According to PBE, tetragonal RuCoNi$_2$Si$_8$ [P4mm, tetragonal] (+1% biaxial strain in the (001) plane) has a mean atomic volume of 13.7 Å3/atom.